Simulation summary

We ran r²SCAN+rVV10 on rev-vdW-DF2 geometries on an ordered monolayer of the carboxylic acid C12H22O2 (R-COOH → RCOO* + ½ H2, R = undec-10-enyl) on clean cobalt (0001) surface (4.76 × 10¹⁴ molecules/cm², 1 per cell) (remark: not checked against measurements; uncertain by about 0.2 μB) and found that its change in the ferromagnetic slab's spin moment on coating is 0.2 μB per molecule. When an O atom (bonded to 3 In and 1 Ga; 2.77 Å from the defect) at interstitial H (charge -1; as H on metal; nearest metals Zn at 1.6 Å, In at 2.3 Å, In at 2.6 Å, Zn at 3.7 Å and Ga at 3.7 Å) in amorphous indium gallium zinc oxide with an atomic ratio of In:Ga:Zn = 3:1:1 is calculated with LAK on r²SCAN geometries (remark: such values missed their lab check; a learned potential made the glass; usually not the lowest form at this charge; includes a lasting rearrangement of the glass), the quadrupole coupling C_Q of ¹⁷O is -1.57 MHz. We ran optB86b-vdW on r²SCAN geometries on a Zn atom occupying a Pt lattice site (Zn(Pt)) in PtAl2 intermetallic in Fm-3m, No. 225 (remark: not checked against measurements) and found that its solution energy (against bulk Zn and bulk Pt) is 2.42 eV. We ran LDA on a WSSe/WSSe bilayer in AbA AbA stacking whose lower layer has its Se side up and upper layer its Se side down, sequence S-W-Se then Se-W-S from the bottom (with +4% biaxial strain applied, stacking notation starts at the bottom, capitals mark anions) (remark: not checked against measurements) and found that its energy relative to AbA BcB stacking is 73.04 meV per unit cell and its interlayer spacing between the facing atomic planes is 3.819 Å. We ran r2SCAN on InSb (F-43m) with Te on 3.12% of the Sb sites (4.5×10²⁰ cm⁻³) (periodic array of neutral dopants, at the undoped r2SCAN+rVV10 lattice, no spin-orbit coupling) (remark: not checked against measurements) and found that its shift of the valence band edge on doping (aligned at the host's cores) is -0.060 eV, its spectral weight kept by the valence band edge is 99 %, its share of the valence band edge on Te is 1.6 %, its shift of the conduction band edge on doping (aligned at the host's cores) is -0.065 eV, its spectral weight kept by the conduction band edge is 99 % and its share of the conduction band edge on Te is 1.2 %. When the reaction HCl* → Cl* + H* on Ru(0001) precovered with 6.9 Cl per nm² (1.02 nm² cell) is calculated with harmonic transition-state theory on RPBE//rev-vdW-DF2 (remark: an adsorbed state may be short-lived; the saddle is mainly another motion than the bond's breaking), the log10 of the forward rate constant in s⁻¹ (200 °C) is 4.2, the log10 of the forward rate constant in s⁻¹ (300 °C) is 5.7 and the log10 of the forward rate constant in s⁻¹ (400 °C) is 6.7. We ran r2SCAN on a complex of a F atom occupying a N lattice site and the N vacancy (F(N)–V(N)) in cubic BN (in the most stable geometry along its diffusion pathway) (remark: the pair may not be bound; a rival form or path lies close; not checked against measurements) and found that its relaxation volume (charge +3, Fermi level at the valence band top) is 3.9 Å³ and its relaxation volume (charge +3, Fermi level at the conduction band bottom) is 5.5 Å³. When Sr on Zr's site in HfZrO4 in Cmmm is calculated with r²SCAN with HSE06 band edges + a polaron self-interaction correction, the zero phonon line (electron capture at charge -1) is 4.48 eV, the relaxation energy (electron capture at charge -1) is 1.32 eV, the mean phonon energy (electron capture at charge -1) is 51 meV, the lower bound on the Huang Rhys factor (electron capture at charge -1) is 26.1, the classical barrier to nonradiative capture (electron capture at charge -1) is 1.90 eV and the emission width at 300 K (electron capture at charge -1) is 0.70 eV. We ran r²SCAN+rVV10 on the reaction Sn-O + H2O → Sn-OH + H-O of one molecule with one Sn-O bond in amorphous SnO2 (at one 2.04 Å bond picked as typical, with the attacked Sn bonded to 7 O, and the leaving O to 3 Sn at angles of 109° and 133° to the bond) (remark: barely checked against measurements; a learned potential made the glass; other bonds change too; probably about 0.2 eV too low, to judge by coupled cluster on molecules; the search is unsure in glasses with a metal; includes the molecule's move from another atom, where it may react more easily) and found that its activation barrier (from the molecule's lowest state beside the bond) is 1.69 eV. When Ir on Al's site in GaAl3P4 in P-43m (an ordered alloy) is calculated with r2SCAN (remark: this charge state isn't settled), the distance from the Ir atom to its nearest neighbour, P (charge 0) is 2.30 Å, the displacement of the Ir atom from the lattice site (charge 0) is 0.14 Å, the distance from the Ir atom to its nearest neighbour, P (charge -1) is 2.33 Å, the displacement of the Ir atom from the lattice site (charge -1) is 0.01 Å, the distance from the Ir atom to its nearest neighbour, P (charge -2) is 2.31 Å and the displacement of the Ir atom from the lattice site (charge -2) is 0.14 Å. We ran r²SCAN+rVV10//rev-vdW-DF2 on the reaction Al(MeCp)Cl2* → Al(MeCp)Cl* + Cl* on Al-terminated D023-ZrAl3(110) (remark: the same calculation in rev-vdW-DF2 missed its lab check) and found that its activation barrier from the adsorbed reactant is 0.10 eV and its energy of the transition state relative to the gas-phase reactant is -2.27 eV. We ran PBEsol ΔSCF on r²SCAN+rVV10 geometries on a surface Al atom (bonded to 4 Al, and to Cl and W of the adsorbate; 1.2 Å above the adsorbate-free surface's top heavy atom) beside the adsorbed product of the step WCl4* → WCl3* + Cl* (earlier: WCl5 dissociates at its bond to Cl) on bare Al(111) surface (adsorbate coverage of 0.91 per nm²) (remark: its lab check passed, but had no case like this; the product may have lower forms) and found that its core-level Al 2p3/2 binding energy (from the Fermi level, calibrated to one measured line) is 72.76 eV and its core-level Al 2p3/2 binding-energy shift (relative to the substrate's own line) is 0.12 eV.